Calculated properties

Crystal & Space group & System & Functional & Result \\
\hline
LiMg$_2$InSe$_4$ & Pmn2$_1$ & manganese substituting for magnesium (Mn$_\text{Mg}$), Δμ at the growth limit of lowest defect ΔH$_f$ & r2SCAN+rVV10 with HSE06 band edges & formation energy with Fermi level in mid gap 0.07 eV \\
CaPtAg & Cmcm & - & r2SCAN & field gradient Vzz (Pt) -18.1 ×10²¹ V/m²; field gradient's asymmetry (Pt) 0.93 \\
Sc$_4$AuAsSe$_2$ & P2/m & - & r2SCAN & field gradient Vzz (Au) -17.4 ×10²¹ V/m²; field gradient's asymmetry (Au) 0.85; quadrupole coupling size (Au) 230 MHz; highest NQR line (Au) 128 MHz \\
Ge$_5$As$_2$Te$_8$ & P-3m1 & - & HSE06 with spin–orbit coupling & undoped Seebeck coefficient (a, 600 K) 119 μV/K; undoped Seebeck coefficient (a, 900 K) 87 μV/K \\
TiMn5Al4 & P4/mmm & - & r2SCAN with spin–orbit coupling & orbital moments (spins along c, Ti) -0.014 μB; orbital moments (spins along a, Ti) -0.013 μB \\
Cs$_9$InO$_4$ & I4/mcm & - & r2SCAN+rVV10 & field gradient Vzz (In) -2.41 ×10²¹ V/m²; field gradient's asymmetry (In) 0.00; quadrupole coupling size (In) 45.1 MHz; highest NQR line (In) 7.51 MHz; field gradient Vzz (O) 5.89 ×10²¹ V/m²; field gradient's asymmetry (O) 0.11 \\
BaN & C2/m & - & r2SCAN+rVV10 & rms displacement along one axis at 298 K (Ba) 0.106 Å; rms displacement along one axis at 298 K (N) 0.124 Å \\
CaLa2Ru & C2/m & - & r2SCAN & resistivity times mean free path along worst axis 50.7 ×10⁻¹⁶ Ω m²; spin polarisation of current -13 % \\
La2PdPtSn4 & Amm2 & - & r2SCAN & field gradient Vzz (Pt) -1.76 ×10²¹ V/m²; field gradient's asymmetry (Pt) 0.62 \\
CoAu$_2$Zn$_8$ & Immm & - & r2SCAN & field gradient's asymmetry (Co) 0.61; field gradient Vzz (Au) 11.4 ×10²¹ V/m²; field gradient's asymmetry (Au) 0.47 \\
CaGa$_2$Sb$_2$O$_7$ & R32 & - & r2SCAN & rms displacement along one axis at 298 K (Ca) 0.097 Å; rms displacement along one axis at 298 K (Ga) 0.095 Å; rms displacement along one axis at 298 K (Sb) 0.096 Å; rms displacement along one axis at 298 K (O) 0.134 Å \\
Ca$_2$IrPdN & P4/mmm & 193Ir Mössbauer spectrum & r2SCAN & quadrupole splitting (Ir) -8.85 mm/s; field gradient Vzz (Ir) -57.4 ×10²¹ V/m²; field gradient's asymmetry (Ir) 0.00 \\